Computed values

formula, case, theory, remark, result
reaction Ni(acac)2* → Ni(CH3C(O)CHC(CH2)O)(acac)* + H* on Ni/Si-terminated NiSi(111) precovered with 7.8 Ni per nm², "1.54 nm² cell, acac: acetylacetonate", harmonic transition-state theory on r2SCAN+rVV10//rev-vdW-DF2, "the same calculation in rev-vdW-DF2 missed its lab check on clean surfaces' barriers; may be too fast, as any rise to the separated fragments isn't counted", log10 k_fwd (s⁻¹) at 200 °C 3.0; log10 k_fwd (s⁻¹) at 300 °C 4.6; log10 k_fwd (s⁻¹) at 400 °C 5.8; log10 of the reactive uptake coefficient per gas-surface collision at T = 300 °C 0.0
the reaction Al(CH3CH(CH2)CH3)3I* + Cu* → Al(CH3CH(CH2)CH3)2I* + Cu(CH3CH(CH2)CH3)* on Al/Cu-terminated θ-CuAl2(101), -, harmonic transition-state theory on rev-vdW-DF2, this method missed its lab check on barriers, "log10 k_fwd (s⁻¹ per site, unit coverages) at 200 °C 4.8; log10 k_fwd (s⁻¹ per site, unit coverages) at 300 °C 6.2; log10 k_fwd (s⁻¹ per site, unit coverages) at 400 °C 7.1"
AlCl4(ads) → AlCl3(ads) + Cl(ads) on Al/Cu-terminated η2-CuAl(001) in the b < c < a axis setting, -, harmonic transition-state theory on RPBE//rev-vdW-DF2, -, "log10 k_fwd (s⁻¹) at 200 °C 12.6; log10 k_fwd (s⁻¹) at 300 °C 12.7; log10 k_fwd (s⁻¹) at 400 °C 12.7; lg(k_rev/s⁻¹) at 300 °C, site-normalised, unit coverages 6.7"
Al(acac)(CH3)2* → Al(acac)(CH3)* + CH3* step on molybdenum (111), acac: acetylacetonate, harmonic transition-state theory on r2SCAN+rVV10//rev-vdW-DF2, the same calculation in rev-vdW-DF2 missed its lab check on barriers, "log10 k_fwd (s⁻¹) at 200 °C 5.6; log10 k_fwd (s⁻¹) at 300 °C 7.1; lg(k_rev/s⁻¹) at 300 °C, site-normalised, unit coverages 4.1"
"loss of one O atom from adsorbed CH3O to the Co/Si-terminated CoSi2(110) surface, leaving CH3* and O*", -, harmonic transition-state theory on RPBE//rev-vdW-DF2, -, "log10 k_fwd (s⁻¹) at 200 °C 3.3; log10 k_fwd (s⁻¹) at 300 °C 5.2; log10 k_fwd (s⁻¹) at 400 °C 6.6; lg(k_rev/s⁻¹) at 300 °C, site-normalised, unit coverages -3.2"
reaction AlH3(N(CH3)3)* → AlH3* + N(CH3)3* on Al/Ni-terminated NiAl(110) precovered with 3.2 PF3 per nm², in-plane cell area 0.94 nm², harmonic transition-state theory on RPBE//rev-vdW-DF2, "no saddle was found on the path; may be too fast, as any rise to the separated fragments isn't counted", "log10 k_fwd (s⁻¹) at 200 °C 11.2; log10 k_fwd (s⁻¹) at 300 °C 12.1; log10 k_fwd (s⁻¹) at 400 °C 12.7; log10(sr) at 300 °C, with sr the reactive sticking coefficient without blocking by the layer -0.7"
elementary reaction ZrI4(ads) + SiI3(ads) → ZrI3(ads) + SiI4(ads) on the Si-terminated (021) surface of ZrSi2 in the c < a < b setting, -, harmonic transition-state theory on RPBE//rev-vdW-DF2, "a lower path, on which other bonds change too, may exist; the barrier may be far too high, as the top wasn't joined to the reactant; no saddle, as the path falls straight to the products; further bonds break past the saddle", "log10 k_fwd (s⁻¹ per site, unit coverages) at 200 °C 4.5; log10 k_fwd (s⁻¹ per site, unit coverages) at 300 °C 5.9; log10 k_fwd (s⁻¹ per site, unit coverages) at 400 °C 6.9; lg(k_rev/s⁻¹) at 300 °C, site-normalised, unit coverages 10.8"
"loss of one H atom from adsorbed CH3CH to the surface, forming CH2CH* and H*, on Al-terminated Ni2Al3(10-11)", -, harmonic transition-state theory on optB88-vdW//rev-vdW-DF2, the same calculation in rev-vdW-DF2 missed its lab check on barriers, "log10 k_fwd (s⁻¹) at 200 °C 3.0; log10 k_fwd (s⁻¹) at 300 °C 4.7; log10 k_fwd (s⁻¹) at 400 °C 6.0; lg(k_rev/s⁻¹) at 300 °C, site-normalised, unit coverages 4.9"